[mBEEF] CoHfSi [I4/mmm, No. 139], (100) facet, 3.7 Å film (remark: doubtful: it includes the strain energy of another functional's geometry): surface energy = 2.50 J/m2